First-principles data

crystal & symmetry & case & theory & remark & highest optical phonon frequency at Γ [1/cm] \\
\hline
ordered Mg$_{0.2}$Cd$_{0.4}$Hg$_{0.4}$Se & I$\bar{4}$m2, tetragonal & -3.6% strain along [110], no Poisson relaxation & DFT-HSE06 & without LO-TO splitting & 310 \\
InZn$_{2}$AgO$_{4}$ & I$\bar{4}$2m, tetragonal & uniaxial strain ε = -1% along [110] & DFT-r2SCAN & without LO-TO splitting & 577 \\
Au$_{2}$Ca$_{2}$SeTeF$_{2}$ & P4mm, tetragonal & lattice parameters set to Ca$_{2}$Ag$_{2}$SeTeF$_{2}$ values & DFT-r2SCAN & without LO-TO splitting & 291 \\
AgCuYCa & F$\bar{4}$3m, cubic & - & DFT-PBEsol & without LO-TO splitting & 202 \\
ordered MgIn$_{1.5}$Ga$_{0.5}$O$_{4}$ & R$\bar{3}$m, rhombohedral & biaxially strained by -3.6% in the (11$\bar{2}$0) plane, cell otherwise fixed & DFT-PBEsol & without LO-TO splitting & 675 \\
CdB$_{2}$O$_{4}$ & Cccm, orthorhombic & uniaxial strain ε = -0.8% along [100] & DFT-PBEsol & without LO-TO splitting & 1234 \\
LaYInCd & F-43m & - & rev-vdW-DF2 & without LO-TO splitting & 127 \\
La$_{3}$As$_{2}$Sb & P$\bar{3}$m1, trigonal & - & DFT-r2SCAN & without LO-TO splitting & 181 \\